crystal	method	result
c-C(CH3)CH2CH2CHCH/Ir(111)	rev-vdW-DF2	shortest bond from adsorbate C to surface Ir 2.13 Å; longest C-C bond length within the adsorbate 1.54 Å
CH3C(CH)CH on Al/Ir-terminated IrAl(110)	rev-vdW-DF2	shortest bond from adsorbate C to surface Ir 1.99 Å; C-H bond length within the adsorbate 1.10 Å; longest C-C bond length within the adsorbate 1.52 Å